Within r2SCAN+rVV10, the reaction Ti(NMe2)4 → Ti(NMe2)3* + NMe2* (dissociative adsorption) on adsorbate-free Re(0001) (1.05 nm² cell) is found to have a transition-state interatomic distance of the Ti–N bond broken in the reaction of 2.52 Å and a lower-bound estimate of the transition structure's imaginary frequency of 184 cm-1.